{"formula": "monoclinic ZrO2", "sg": "#14", "case": "Sc-Sc pair (Sc(Zr)–Sc(Zr)), charge -1, spin 1/2, about C1 symmetry, nucleus: Zr with 7 O at 2.05 to 2.24 Å, 2.24 Å from the atom with the most spin", "xc": "DFT-HSE06", "remark": "this charge is never the stable one", "quadrupole interaction constant eQV_zz/h for zirconium-91 [MHz]": -32.7, "quadrupolar asymmetry parameter ηQ": 0.42, "local spin population from Voronoi analysis [electrons]": -0.013, "spin-up minus spin-down s occupation in the atom's PAW sphere [electrons]": -0.002, "Np↑ − Np↓ in the atom's PAW sphere [electrons]": -0.001, "d-orbital spin population in the atom's PAW sphere [electrons]": -0.010}
{"formula": "HfZrO4", "sg": "#7", "case": "vacancy-Ta pair (Va(O)–Ta(Hf)), polar orthorhombic phase, Hf and Zr in alternate (001) planes, charge 0, spin 1/2, on the O site with 2 Hf and 2 Zr at a mean 2.19 Å, about C1 symmetry, nucleus: Zr with 6 O at 2.07 to 2.21 Å, 3.32 Å from the atom with the most spin", "xc": "PBEsol on HSE06 geometries", "remark": "not checked against measurements", "quadrupole interaction constant eQV_zz/h for zirconium-91 [MHz]": -40.9}